DFT results

## Zr<sub>3</sub>Al<sub>2</sub>Zn<sub>3</sub>N<sub>8</sub> (Cm), substitutional C impurity at the N site (C<sub>N</sub>) (site 5 of 6), 1 in 16
AK13 results
total magnetic moment per cell: 1 Bohr magnetons
largest single-site spin moment (m<sub>max</sub>): 0.325 Bohr magnetons

## Zn<sub>3</sub>S<sub>2</sub>Te (P3m1), substitutional Sb impurity at the Te site (Sb<sub>Te</sub>), 1 in 4
WC results
remark: doubtful: the moment doesn't fit the electron count, so bands are partly filled on this k-mesh
total magnetic moment per cell: 0.556 Bohr magnetons
largest single-site spin moment (m<sub>max</sub>): 0.220 Bohr magnetons